Calculated properties

* oxygen vacancy near the HfO2/GaAs(110) interface, interface 1 (HfO2 on the upper (110) face of GaAs), 0.0 Å into GaAs, bonded to 1 Ga + 1 Hf: HSE (remark: one site in one model; a metastable level; this method missed its lab check; includes rebonding) ε_vert(0→-1) − E_VBM(GaAs) 1.71 eV, relaxation energy after the vertical transition from charge 0 to -1 0.47 eV, ε_vert(-1→0) − E_VBM(GaAs) 0.26 eV, relaxation energy after the vertical transition from charge -1 to 0 0.98 eV, mass-weighted structural difference between the equilibrium geometries in charge states 0 and -1 10.9 amu^½ Å